At the v2-sregTM level, Zr3In in Pm-3n shows a DOS within ~0.4 eV of EF of 1.157 states/eV per atom.